Calculated properties

When gaseous CuCl2 (name: copper dichloride) is calculated with ωB97M-V//ωB97X-D3(BJ), the Cu 3d character of the excess-electron orbital in the relaxed anion is 64 %, the Cl 3p character of the excess-electron orbital in the relaxed anion is 35 % and the √⟨r²⟩ of the excess-electron orbital at the anion's equilibrium structure is 1.6 Å.